Computed values

Calculations on Tb₈MgO₈Cl₁₀ (P3̄m1) with r²SCAN (remark: 4f levels left out) yield a calculated band gap of 4.8 eV. Calculations on LaPt₂Be₂C (I4/mmm) with r²SCAN yield a calculated band gap of 0.0 eV. With r²SCAN, we obtain for LiMg2AlS4 (Cmmm) a calculated band gap of 2.9 eV. Calculations on SbPI6 (R3) with DD-RSH-CAM with spin-orbit coupling yield a calculated band gap of 2.9 eV. With HSE, we obtain for LaCuAsI (P3̄m1) a calculated band gap of 1.4 eV. With HSE, we obtain for chromium thiobromide (I4₁md) a calculated band gap of 2.1 eV. Experiment gives CrSBr (Pmmn) a band gap of 1.5 eV (approximate). With HSE, we obtain for RbPdTlAs₂ (Cmcm) a calculated band gap of 0.6 eV. With r²SCAN+D4, we obtain for ZrTiN₂I₂ (Pmm2) a calculated band gap of 0.8 eV. Calculations on Yb₂GaSi₂ (P4/mbm) with r²SCAN yield a calculated band gap of 0.0 eV. With HSE, we obtain for lautite (CuAsS) a calculated band gap of 0.6 eV. With HSE, we obtain for Th₃ZrO₈ (I4̄2m) a calculated band gap of 6.1 eV. With HSE, we obtain for BaSrCdSb2 (Cmc21) a calculated band gap of 0.9 eV. Calculations on ScZrZn2 (Fm-3m) with GGA-PBEsol yield a calculated band gap of 0.0 eV. With rev-vdW-DF2, we obtain for ScAlSe₃ (R3m) a calculated band gap of 1.2 eV. Calculations on thallic arsenate (I4̄) with HSE yield a calculated band gap of 3.0 eV. With HSE, we obtain for K₂AgVO₅ (P2₁/m) a calculated band gap of 2.8 eV.